DFT results

Within PBE+D3(BJ), Ga2AlNP2 [Imm2] is found to have a volume of 17 Å³ per atom. A sheet of MoTiSe4 was studied in PBEsol, where its work function equals 5.0 eV. Y3ScCu4 [Im-3m] ((111) biaxial strain, ε = +1%) was studied in SevenNet-0 (machine-learned potential), where its energy relative to the unstrained cell equals 1.288 meV/atom and its mean in-plane stress, positive in tension equals 1.025 GPa. Within optB88-vdW, TiSi3O8 [P3m1] (+4.5% biaxial strain in the (10-10) plane, other dimensions held) is found to have a hole mass (harmonic mean over directions) of 1.507 m_e. Within PBEsol, NbMoAs2 [Pmm2] ((010) biaxial strain, ε = +3%) is found to have a density of states within about 0.2 eV of the Fermi level of 0.462 states/eV per atom, a mean Fermi velocity of 3.403 10⁵ m/s, an energy relative to the unstrained cell of 21.16 meV/atom and a mean in-plane stress, positive in tension of 6.702 GPa. In2Al3Sb2As3 [R3m] was studied in MACE-MPA-0 (machine-learned potential), where its volume equals 28 Å³ per atom. Within PET-OMat-S (machine-learned potential), AlGaAs2 [Ima2] is found to have a volume of 24 Å³ per atom. BaAl2SnO6 [R32] was studied in PBEsol, where its density equals 6.090 g/cm³, its mean distance to the nearest neighbour equals 2.002 Å, its lattice constant a equals 5.353 Å, its lattice constant c equals 13.38 Å and its mean distance from the Sn site to its 3 nearest neighbours equals 2.060 Å. Within PBE, Ga3AlO6 [R3] ((0001) biaxial strain, ε = +1%) is found to have a volume of 10 Å³ per atom. Within B3LYP, GeScSb3S7 [P3m1] is found to have a calculated smallest direct gap of 1.599 eV. Within LDA, PdAuSn4Sb4 [C222] is found to have a density of states within about 0.2 eV of the Fermi level of 0.473 states/eV per atom. Within PBEsol, Pb2BiVO6 [P4/mmm] (under an applied pressure of 3 GPa) (remark: not the ground state) is found to have a change in volume of -2.313 %. In3GaSe4 [P3m1] (-1% [0001] uniaxial strain) was studied in PBE+D3(BJ) (remark: doubtful: the gap is so narrow that the bands may be inverted), where its hole mass (harmonic mean over directions) equals 0.094 m_e. spinel CdRh2O4 was studied in PBEsol (remark: doubtful), where its mean electronic relative permittivity equals 9.803 and its long-wavelength refractive index (mean over directions) equals 3.131. Within PBE, GaIn2AlO6 [R3] is found to have an electron effective mass of 0.23 electron masses. Nb3WO8 [P2/m] (+2% biaxial strain in the (001) plane, other dimensions held) was studied in PW91, where its density of states within about 0.4 eV of the Fermi level equals 0.474 states/eV per atom.